Computed values

transition-state theory on r²SCAN+rVV10 run on single W adatom on Ta(110) with Au in a quarter of its top layer (remark: not checked against measurements; the added element's arrangement is assumed; the prefactor is assumed, and may be tenfold off) finished: exchange rate per path with a surface atom at 25 °C = 1.8e-06 s⁻¹, exchange rate per path with a surface atom at 100 °C = 0.0081 s⁻¹, exchange rate per path with a surface atom at 250 °C = 120 s⁻¹, exchange rate per path with a surface atom at 400 °C = 25000 s⁻¹
transition-state theory on PBEsol with r²SCAN+rVV10's prefactor run on individual Ge atom on the (110) surface of Al (remark: the same calculation in r2SCAN+rVV10 missed its lab check on barriers; the prefactor is assumed, and may be tenfold off) finished: exchange rate per path with a surface atom at 25 °C = 0.023 s⁻¹, exchange rate per path with a surface atom at 100 °C = 15 s⁻¹, exchange rate per path with a surface atom at 250 °C = 24000 s⁻¹, exchange rate per path with a surface atom at 400 °C = 1.4e+06 s⁻¹
transition-state theory on PBEsol with r²SCAN+rVV10's prefactor run on a single Mn adatom on Cu(110) under 1.5% of biaxial compression (remark: not checked against measurements; the prefactor is assumed, and may be tenfold off) finished: exchange rate per path with a surface atom at 25 °C = 6e+08 s⁻¹, exchange rate per path with a surface atom at 100 °C = 3e+09 s⁻¹, exchange rate per path with a surface atom at 250 °C = 1.9e+10 s⁻¹, exchange rate per path with a surface atom at 400 °C = 5.4e+10 s⁻¹